Simulation summary

crystal & system & theory & ⁶⁹Ga quadrupole coupling constant [MHz] & EFG asymmetry parameter η & spin density integrated over the atom's Voronoi cell [electrons] & atomic s spin population ρ_s (PAW sphere) [electrons] & N_p↑ − N_p↓ in the atom's PAW sphere [electrons] & d contribution to the site's PAW-sphere spin magnetisation [electrons] \\
\hline
wurtzite gallium nitride & Ir_Ga defect, charge +1, spin 1/2, about Cs symmetry, nucleus: Ga with 4 N at 1.94 to 1.99 Å, 3.25 Å from the atom with the most spin, mean of 2 alike & HSE06 & 12.6 & 0.17 & 0.009 & 0.002 & 0.004 & 0.003 \\